Calculated properties

Within r²SCAN+rVV10, B3N3H6 (P43212) is found to have a modulus of elasticity in shear of 5 GPa and an elastic modulus of 14 GPa.
monoclinic CaCo₆O₁₂ (No. 12) was studied in r²SCAN+U, where its modulus of elasticity in shear equals 49 GPa and its elastic modulus equals 122 GPa.
DyInI3Br (P-1) was studied in r²SCAN+rVV10, where its modulus of elasticity in shear equals 6 GPa and its elastic modulus equals 16 GPa.
tetragonal Ni₂(AsO₄)Cl (No. 141) was studied in r2SCAN, where its modulus of elasticity in shear equals 55 GPa and its elastic modulus equals 144 GPa.